Within rMGGAC, MoNbSeTe$_3$ [P3m1] ((0001) biaxial strain, ε = -1.5%) (remark: doubtful: the run may have ended in a false, metastable or unconverged electronic or spin state) is found to have a DOS within ~0.2 eV of E$_F$ of 0.539 states/eV per atom and a largest local spin magnetic moment μ$_{spin}$ of 0.007 μB.
Au4PdIn [C2/m] was studied in SOGGA, where its DOS within ~0.2 eV of E$_F$ equals 0.322 states/eV per atom.